{"compound": "In4P3Sb", "space_group": "Pmm2, orthorhombic", "system": "Si_In (next to 2 P and 2 Sb), on 1 of 16 sublattice sites", "method": "r²SCAN+rVV10", "energy of substitution [eV]": 1.36}
{"compound": "delafossite YCuO2", "space_group": "R-3m, rhombohedral", "system": "Rh_Cu, 25% Rh-doped", "method": "PBEsol+U", "total spin moment per cell [Bohr magnetons]": 2}
{"compound": "LaAuIn5", "space_group": "P4/mmm", "system": "neutral La-on-In antisite (12-fold site), 28-atom cell, from the pure elements", "method": "r²SCAN+SOC", "remark": "doubtful: it includes the strain energy of another functional's geometry", "defect formation enthalpy ΔHf [eV]": -0.04}
{"compound": "Ir3Pt", "space_group": "I4/mmm, tetragonal", "system": "(100) face, d_slab = 3.8 Å", "method": "PET-MAD-S 1.6 (machine-learned potential)", "surface formation energy [J m⁻²]": 2.68}
{"compound": "Sr3Al2Ge2", "space_group": "Immm, orthorhombic", "system": "(010) face, d_slab = 9.6 Å", "method": "r²SCAN+rVV10", "electronic density of states near the Fermi level (within about 0.2 eV) [states/eV per atom]": 0.478}
{"compound": "TiCu2Ga", "space_group": "Fm-3m", "method": "r2SCAN meta-GGA", "mean atomic volume [Å³/atom]": 13.3}
{"compound": "Hf3CoGe2", "space_group": "Pnma, orthorhombic", "system": "(100) face, d_slab = 10.5 Å", "method": "HSE06 hybrid DFT", "remark": "doubtful: it includes the strain energy of another functional's geometry", "surface formation energy [J m⁻²]": 1.86}
{"compound": "CuSbSnS4", "space_group": "Imma, orthorhombic", "system": "neutral H_i, 28-atom supercell", "method": "rev-vdW-DF2", "electronic density of states near the Fermi level (within about 0.4 eV) [states/eV per atom]": 0.220}
{"compound": "Ir2Pt2Ni", "space_group": "C2/m, monoclinic", "method": "r2SCAN meta-GGA", "remark": "doubtful: it includes the strain energy of another functional's geometry", "formation energy from the elements [eV per atom]": 0.07}
{"compound": "Mg3CdZn2S6", "space_group": "R3m, rhombohedral", "system": "neutral V_Zn (site 2 of 2), 48-atom supercell", "method": "SCAN+rVV10", "total spin moment per cell [Bohr magnetons]": 1.974, "largest atomic spin magnetic moment [Bohr magnetons]": 0.375}
{"compound": "MoPd3", "space_group": "I4/mmm, tetragonal", "system": "(100) face, d_slab = 5.7 Å", "method": "vdW-DF3-opt2", "work function [eV]": 5.03}
{"compound": "CsGaSe2", "space_group": "C2/c, monoclinic", "system": "Si_Ga, on 1 of 8 sublattice sites", "method": "WC", "remark": "doubtful: it includes the strain energy of another functional's geometry", "energy of substitution [eV]": 1.70}
{"compound": "LaYMn4Si4", "space_group": "P4/mmm, tetragonal", "method": "DFT-LDA", "electronic density of states near the Fermi level (within about 0.4 eV) [states/eV per atom]": 0.667, "spin polarization near the Fermi level [%]": -22.71, "largest atomic spin magnetic moment [Bohr magnetons]": 2.256}
{"compound": "Sr2Pd4As3", "space_group": "I-4m2, tetragonal", "system": "(100) face, d_slab = 6.4 Å", "method": "r2SCAN meta-GGA", "mean nearest-neighbour distance [Å]": 2.609, "film thickness (nucleus to nucleus) [Å]": 4.791, "minimum distance between any two atoms [Å]": 2.365}
{"compound": "FeCoPt6", "space_group": "Fm-3m", "method": "r²SCAN+rVV10", "electronic density of states near the Fermi level (within about 0.4 eV) [states/eV per atom]": 0.736, "spin polarization near the Fermi level [%]": -17.66, "largest atomic spin magnetic moment [Bohr magnetons]": 3.510}
{"compound": "MgPtPdAg", "space_group": "Pmmm, orthorhombic", "system": "neutral Ag_Pt, 32-atom cell, chemical potentials of the pure elements", "method": "DFT (PBEsol)", "defect formation enthalpy ΔHf [eV]": 0.24}
{"compound": "Ba4SrIn6", "space_group": "P-6m2, hexagonal", "system": "Ga_In (10-fold site), on 1 of 18 sublattice sites", "method": "r2SCAN meta-GGA", "unit-cell edge length a [Å]": 6.322, "lattice parameter c [Å]": 11.36, "average of the 10 shortest interatomic distances from the doping site [Å]": 3.432, "per-atom volume change ΔV/V0 [%]": -0.987}
{"compound": "CaZn4Ge3", "space_group": "P4/mmm, tetragonal", "system": "Si_Ge (8-fold site), on 1 of 12 sublattice sites", "method": "r2SCAN meta-GGA", "electronic density of states near the Fermi level (within about 0.4 eV) [states/eV per atom]": 0.174}
{"compound": "SnGe", "space_group": "P6_3/mmc, hexagonal", "system": "(0001) face, 7.1-Å-thick slab passivated with hydrogen", "method": "r²SCAN+D3(BJ)", "E_vac − E_VBM [eV]": 4.67}
{"compound": "ScTi3In3", "space_group": "P63/m", "system": "(0001) surface, 11.7 Å film", "method": "HISS", "electronic density of states near the Fermi level (within about 0.2 eV) [states/eV per atom]": 0.467}
{"compound": "Ru6RhAl7", "space_group": "P4/mmm", "system": "Ni substituting for Ru (site 3 of 3), 8.33% Ni", "method": "HSE06 hybrid DFT", "electronic density of states near the Fermi level (within about 0.4 eV) [states/eV per atom]": 0.436}
{"compound": "Ti2NbPd", "space_group": "P4/mmm, tetragonal", "method": "DFT (PBEsol)", "bulk modulus [GPa]": 158}
{"compound": "KGa", "space_group": "Pnma", "system": "neutral Ga vacancy, 32-atom cell", "method": "r2SCAN meta-GGA", "average displacement of first-nearest-neighbor atoms away from the defect site [Å]": -1.002, "largest displacement magnitude among host-lattice atoms [Å]": 1.003}
{"compound": "La4YSn3", "space_group": "I4/mcm", "system": "(101) surface, 5.6 Å film", "method": "HSE06 hybrid DFT", "calculated electronic band gap [eV]": 0.00}